Simulation summary

Ga2HfSi4Ti3 [Cm, monoclinic] was studied in PET-MAD-S 1.6 (machine-learned potential), where its average volume per atom equals 16 Å³/atom. HfMo4N8W3 [Pm, monoclinic] was studied in SCAN, where its DOS within ~0.4 eV of EF equals 0.351 states/eV per atom. A neutral Ti vacancy (site 1 of 2) in ZnPbTi4N2 [P-6m2] (32-atom cell) was studied in r2SCAN+rVV10, where its average outward breathing displacement of the defect's nearest neighbours equals 0.097 Å and its maximum change in position of a host atom equals 0.098 Å. Within DFT (PBEsol), AlPb2Zr5 [I4/mcm, tetragonal] is found to have an elastic stiffness c33 of 171.6 GPa, an elastic stiffness c44 of 46.90 GPa, a Poisson's ratio from the Hill-averaged bulk and shear moduli of 0.283, a longitudinal sound velocity vl (polycrystalline) of 4.638 km/s, a transverse sound velocity vt of the polycrystalline aggregate of 2.550 km/s and a Debye temperature ΘD from the average sound velocity of 303.5 K. Ge on the Bi site (site 2 of 2) in BaBiO3 (barium bismuthate) [P-1, triclinic] (1 of 6 replaced) was studied in DFT (PBEsol), where its length of lattice vector a equals 6.034 Å, its length of lattice vector b equals 6.039 Å, its lattice constant c equals 6.056 Å, its average distance from the dopant site to its 6 nearest neighbors equals 1.967 Å and its atomic volume change ΔΩ/Ω0 equals -4.423 %. Within DFT-LDA, AlMnNiRu [F-43m, cubic] (remark: doubtful: it includes the strain energy of another functional's geometry) is found to have a ΔEf of -0.3 eV/atom. Within HSE03, Al8Au(001) [I4/mmm, tetragonal] (thickness t = 6.0 Å) is found to have a calculated bandgap of 0.0 eV. Within DFT (PBEsol), CaRhZn2 [Cmcm] is found to have a DOS within ~0.4 eV of EF of 0.436 states/eV per atom. Al3In3Rh2 [Pmc21, orthorhombic] was studied in DFT (PBEsol), where its average volume per atom equals 18 Å³/atom. BaInPd(10-10) [P-62m, hexagonal] (thickness t = 6.7 Å) was studied in HISS (remark: doubtful), where its DOS within ~0.2 eV of EF equals 0.474 states/eV per atom. Within PET-OMat-S (machine-learned potential), MnNi2Zn [I4/mmm, tetragonal] (remark: without LO-TO splitting) is found to have a highest Γ-point phonon frequency of 262 cm^-1. Within DFT (PBEsol), Nb4Si3Ta(100) [I4/mcm, tetragonal] (thickness t = 10.0 Å) is found to have a DOS within ~0.2 eV of EF of 0.797 states/eV per atom.